Within RPBE ΔSCF on r2SCAN+rVV10 geometries, a surface Rh atom (bonded to 9 Rh, and to Ta of the adsorbate; 0.1 Å above the adsorbate-free surface's top heavy atom) beside intact adsorbed Ta(NMe2)5 on bare Rh(111) (coverage 1.01 per nm²) (remark: its lab check passed, but had no case like this; at best metastable, as a reacted form is lower) is found to have a Rh 3d5/2 core-level binding energy relative to EF (calibrated against one experimental peak) of 306.82 eV and a XPS chemical shift of Rh 3d5/2 from the substrate component of -0.40 eV.